B hopping along Si⁰-Si³⁺-S(for O) at a Si(110)/SiO2 interface, model F (entry 1: Si-Si 2.39 Å, Si-O-Si 120°) at -3.0% strain with charge +1 by r²SCAN (VASP, on a learned potential's structure) -> energy change in the hop 0.02 eV
interfacial B diffusion step along O-Si⁴⁺-O in thick Si(001)/SiO2 with interface roughness (model C, site 34, θ(Si-O-Si) = 150° and 149°, q = +1) by r²SCAN (VASP, relaxed, arrangements: 3) -> energy change in the hop -1.64 eV
O on Re(0001) under +2% strain by RPA (GPAW) -> O adsorption energy at 1/4 ML -3.93 eV, O adsorption energy from 1/4 to 1/2 ML -3.92 eV
O/Ru(0001) after exposure to 3 L of O2 at 300 K by kinetic Monte Carlo on the mean of r²SCAN and BEEF-vdW -> oxygen coverage 0.34 ML
H3Si-SiH3 bond activation by insertion of BCl by MP2 (PySCF) -> insertion barrier 54.89 kJ/mol
C migration along the NH–Si⁴⁺–O path (NH replacing O) at the Si(001)/SiO2 interface (model A, around site 28, Si–O–Si angles of 148° and 148°) by HSE06 (CP2K, on relaxed structures, arrangements: 3) -> energy change in the hop 0.890 eV
Ge hopping along Si¹⁺-O-Si⁴⁺ at a Si(110)/SiO2 interface, model A (across 28: Si-O-Si 150°) by hybrid DFT (HSE06) -> energy change in the hop 1.09 eV
oxygen on a monolayer of Pt on Ru(0001), after 1000 L of O2 at 450 K by the mean of r²SCAN and BEEF-vdW -> adsorption energy of the last O atoms -0.37 eV, mean O adsorption energy -0.31 eV
Ga for Si in plane 3 (site 1, with 1 Ge and 3 Si as neighbours) at a contact of amorphous Ti0.50(Si,Ge)0.50 on Si0.5Ge0.5, wide sample 3 by HSE06+SOC -> segregation energy from the bulk -0.39 eV, shift of the electron barrier 0.173 eV
Si/amorphous Ti0.50Si0.50 interface (sample 13) with S in place of Si at site 2 of layer 1 (neighboring atoms: 2 Ti and 3 Si) by a tunnelling model on HSE06+SOC -> log10 of the contact resistivity in Ω cm² -9.28
O-covered Pt–Ir–Pt(111) surface under a strain of +2.5% by the mean of r²SCAN and BEEF-vdW -> O adsorption energy at 1/4 ML -1.13 eV, O adsorption energy from 1/4 to 1/2 ML -0.79 eV, O adsorption energy from 1/2 to 1 ML 0.04 eV, upright O vibration at 1/4 ML 394 cm⁻¹, energy of swapping the top two layers under oxygen -0.14 eV/atom
O-decorated (11-22) grain boundary of Ru (interstitial site no. 3) by r²SCAN (our DFT code, on a learned potential's structure, mesh ang: 32) -> segregation energy per defect -0.21 eV